Computed values

orthorhombic C3Ca2Na2O9 [Amm2, no. 38], Cl-on-O substitution (site 3 of 4), 5.56% Cl by mTASK → M_tot per cell 1 μ_B, highest spin moment of any atom 0.351 μ_B
hexagonal B3Ru2 [P63/mmc, no. 194], Ta-on-Ru substitution, 1 in 16 by DFT-r2SCAN → substitutional energy 0.44 eV
orthorhombic Ge4La2Pd3Zn [C222, no. 21], In-on-Ge substitution (site 2 of 3), 1 in 12 by SOGGA11 → average DOS within approximately ±0.4 eV of the Fermi level 0.415 states/eV per atom
Cs2KInF4 [Cm] by PET-MAD-S 1.6+D3(BJ) (machine-learned potential) → GH 7.91 GPa, aggregate Young's modulus Y (VRH) 21.08 GPa, frequency of the highest optical mode at Γ in the computed cell 301.6 cm^-1, mixing enthalpy with respect to R3m Cs3InF4 and R3m K3InF4 28.32 meV per atom, Poisson's ratio (Voigt–Reuss–Hill average) 0.333, polycrystalline longitudinal elastic wave velocity vl 2.727 km/s
triclinic C6GeSi5Sn2 [P1, no. 1], neutral Ge-on-Si antisite (site 3 of 5), 28-atom cell, from the pure elements by PET-MAD-S 1.6 (machine-learned potential) → formation enthalpy 0.81 eV
rhombohedral NiRuSi2Ta2 [R3m, no. 160], neutral missing Si atom (4-fold site), 24-atom cell, from the pure elements by DFT-r2SCAN → formation enthalpy 4.49 eV
AlClO, neutral missing O atom in a sheet, 24-atom cell by DFT-r2SCAN → thickness t measured between outermost atomic centres 5.605 Å, average outward movement of the atoms coordinating the defect site -0.138 Å, largest displacement of a host atom 0.300 Å
Sc2InAl5N8 [Pm], neutral Al vacancy (site 2 of 5), 32-atom cell, from the pure elements by DFT-r2SCAN → formation enthalpy 9.06 eV
monoclinic SSb2W [C2/m, no. 12] by DFT-PBEsol → average volume per atom 23.3 Å3/atom
A-type O3Y2 [P-3m1, no. 164], Ti-on-Y substitution, 1 in 18 by DFT-HSE06 (remark: doubtful: it includes the strain energy of another functional's geometry) → substitutional energy 2.48 eV
SrIn2SnO6 [R-3] by r2SCAN+rVV10 (remark: doubtful) → hole conductivity effective mass (directional harmonic mean) 2.399 m₀
orthorhombic CuO3Sr2 [Immm, no. 71], C-on-O substitution (next to 1 Cu), 1 in 15 by DFT-r2SCAN → substitutional energy 7.93 eV
La3AgAl3Ge2 [P-62m], (10-10) surface, 6.3 Å film by HSE03 (remark: doubtful: it includes the strain energy of another functional's geometry) → surface energy 0.96 J/m²
tetragonal BaPdSi3 [I4mm, no. 107], (100) surface plane, 6.6 Å film by MACE-MPA-0 (machine-learned potential) → surface energy 0.70 J/m²
GaAl3P3As [P3m1], (11-20) surface, 5.8 Å film by PET-MAD-S 1.6 (machine-learned potential) → surface energy 0.88 J/m²
RbMgCrF6 [P312], (11-20) surface, 5.2 Å film by DFT-PBEsol → ionization potential 5.82 eV
tetragonal PbSe2 [I4/mcm, no. 140], Mn-on-Pb substitution, 1 in 8 by DFT-HSE06 (remark: doubtful: it includes the strain energy of another functional's geometry) → substitutional energy -0.16 eV
tetragonal Al2Cu4Y [I4/mmm, no. 139], (101) surface plane, 7.9 Å film by vdW-DF3-opt2 (remark: doubtful) → average DOS within approximately ±0.2 eV of the Fermi level 0.359 states/eV per atom
TiCu3O4 [Cm], (010) surface, 7.3 Å film by HISS → theoretical band gap 0.00 eV; vs measured: bulk TiCu3O4 (phase not stated): optical gap = 2.15 eV (powder, Tauc plot with exponent 1/2, UV-Vis DRS Tauc plot)
monoclinic CdGa2O6Sn [C2/c, no. 15], (001) surface plane, 8.3 Å film by DFT-HSE06 → ionization potential 7.17 eV
monoclinic AsGeSe [C2/m, no. 12], atomically thin sheet, 5 layers by HISS → theoretical band gap 1.42 eV
hexagonal CdMgO3Zn [P63mc, no. 186], neutral missing O atom (next to 1 Mg and 3 Zn), 48-atom cell, from the pure elements by SCAN+rVV10 (remark: doubtful: it includes the strain energy of another functional's geometry) → formation enthalpy 5.06 eV
tetragonal Ru4ScTa3 [P4/mmm, no. 123] by DFT-HSE06 → average DOS within approximately ±0.4 eV of the Fermi level 0.643 states/eV per atom
InAl3PAs3 [P3m1], N substituting for P (next to 3 Al and 1 In), 1 in 6 by DFT-HSE06 (remark: doubtful: it includes the strain energy of another functional's geometry) → substitutional energy 1.25 eV
Pt2NiCu3 [C2/m], Fe substituting for Pt, 1 in 12 by DFT-r2SCAN (remark: doubtful) → average DOS within approximately ±0.4 eV of the Fermi level 0.647 states/eV per atom
hexagonal MnPb2Zr6 [P-62m, no. 189] by DFT-PBEsol → second-order elastic constant C33 130.8 GPa, second-order elastic constant C44 56.14 GPa, frequency of the highest optical mode at Γ in the computed cell 207.4 cm^-1, Poisson's ratio (Voigt–Reuss–Hill average) 0.338
tetragonal GeNi [P4/nmm, no. 129], (001) surface plane, 4.8 Å film by DFT-PBEsol (remark: doubtful) → average DOS within approximately ±0.2 eV of the Fermi level 0.299 states/eV per atom
tetragonal ordered TaW0.5Mo0.5 [P4mm, no. 99], (110) surface plane, 9.0 Å film by v2-sregTM → work function 4.79 eV
monoclinic Ag2Au3CaMg [C2, no. 5] by BEEF-vdW → average volume per atom 20.9 Å3/atom
trigonal CdMgSe3Zn [P3m1, no. 156], (11-20) surface plane, 10.4 Å film by DFT-r2SCAN → surface energy 0.41 J/m²
orthorhombic FH4K5 [Immm, no. 71], (100) surface plane, 7.8 Å film by r2SCAN+rVV10 → surface energy 0.41 J/m²
Rb2NaTlF6 [Fm-3m], Pb substituting for Tl, 1 in 4 by evGW0@r2SCAN (remark: doubtful) → theoretical largest gap near EF 3.576 eV